DFT results

Calculations on AuSi<sub>7</sub>C<sub>8</sub> [P1, triclinic] (middle pair) with PET-OMat-S (machine-learned potential) yield a defect–defect interaction energy (negative if attractive) of -0.364 eV.
With PBEsol, we obtain for CuPd7Ag10 [P1] (far pair) (remark: doubtful: the reference from which the result counts may be unsound) a defect–defect interaction energy (negative if attractive) of 0.049 eV.
Calculations on La<sub>2</sub>Nb<sub>25</sub>C<sub>27</sub> [I4/mmm, tetragonal] (middle pair) with PBEsol (remark: doubtful) yield a defect–defect interaction energy (negative if attractive) of 0.628 eV.
Calculations on Hf6Ta4Ga5Ge [C2] (middle pair) with N12 (remark: doubtful: it includes the strain energy of another functional's geometry) yield a defect–defect interaction energy (negative if attractive) of 0.026 eV.
Calculations on Ru<sub>2</sub>Co<sub>2</sub>Cu<sub>4</sub>Al<sub>7</sub>Cd [I4mm, tetragonal] (far pair) with MACE-MPA-0 (machine-learned potential) yield a defect–defect interaction energy (negative if attractive) of -0.724 eV.
With HSE06, we obtain for Zr2Sc16As6P9S3 [P1] (far pair) (remark: doubtful: it includes the strain energy of another functional's geometry) a defect–defect interaction energy (negative if attractive) of -0.099 eV.
With WC, we obtain for Si15Cl [Cm] (middle pair) (remark: doubtful: it includes the strain energy of another functional's geometry) a defect–defect interaction energy (negative if attractive) of -2.227 eV.
Calculations on Sc<sub>4</sub>ZnPt<sub>7</sub> [P1, triclinic] (close pair) with r2SCAN+SOC (remark: doubtful: it includes the strain energy of another functional's geometry) yield a defect–defect interaction energy (negative if attractive) of 0.461 eV.